Ca₂Cd₆SiGe (#99), uniaxial ε_[001] = -2.4%, ε⊥ = 0; PBEsol; applied uniaxial stress (σ > 0 for tension) -2.679 GPa
PtNiGeSi (#6), under 15 GPa pressure; PBE; lattice constant a 5.336 angstrom; cell length b 3.471 angstrom; unit cell dimension c 5.807 angstrom; mass density 10.95 g/cm³; mean distance to the closest neighbouring atom 2.331 angstrom; min. Ge–1NN distance 2.297 angstrom
B3 titanium carbide; GFN1-xTB (tight binding); bulk modulus 184 GPa [measured: TiC (Fm-3m): bulk modulus = 240 GPa]
CrMnO₄ (#11), -0.8% [001] uniaxial strain; PBEsol; total magnetic moment per atom 0.83 μB/atom [measured: unstrained Mn0.5Cr0.5O2 (alloy, orthorhombically distorted rutile, CaCl2 type, Pnnm): saturation moment per atom = 0.107 μB]
Ru₄GeSi₃ (#146), +1.2% [0001] uniaxial strain; revTPSS; calculated direct band gap 0.287 eV
NiAg (#166); LDA; D(E) averaged from about 0.2 eV below to about 0.2 eV above EF 0.978 states/eV per atom; mean magnitude of the group velocity on the Fermi surface 3.171 10⁵ m/s; spin polarization near EF -26.36 %; Hill-averaged shear modulus GH 66.90 GPa; Young's modulus (Voigt–Reuss–Hill average) 179.2 GPa; C11 306.2 GPa
cubic GeTe (Fm-3m); WC; calculated electronic band gap 0.17 eV [measured: GeTe (R3m): optical gap = 0.8 eV (crystalline, approximate absorption edge, probably Burstein-shifted above the true gap)]
In₄Cl₃Br (#123); PBEsol (remark: doubtful); directionally averaged hole effective mass (harmonic mean) 0.181 m0